Computed values

compound	symmetry	system	functional	substitution energy [eV]
Cu2CdSiS3Se	Cm	Te substituting for S (site 1 of 2), 1 in 12	DFT (PBEsol)	1.20